Simulation summary

A substitutional S impurity at the As site in ordered AlSb<sub>0.5</sub>As<sub>0.5</sub> in P-4m2 (ordered alloy) was studied in DD-RSH-CAM + a hydrogenic model with r²SCAN's band mass (remark: spin-orbit coupling matters here, and is left out; this method missed its lab check), where its (+1/0) donor level above the valence band equals 1.40 eV and its (+1/0) donor level below the conduction band equals 0.02 eV.
An O atom (bonded to 1 In and 2 Ga; 2.99 Å from the defect) at an O vacancy holding one H (charge -1; as H on metal; the missing O was bonded to 1 In and 2 Ga; nearest metals Ga at 1.5 Å, In at 1.6 Å, Ga at 2.3 Å, Ga at 3.3 Å and In at 3.4 Å) in amorphous In-Ga oxide (In:Ga = 1:2) was studied in HSE06 on r²SCAN geometries (remark: such values missed their lab check; a learned potential made the glass; metals trap two of the electrons, and in HSE06 such forms are almost never as stable as charge +1), where its C_Q(¹⁷O) equals -4.62 MHz.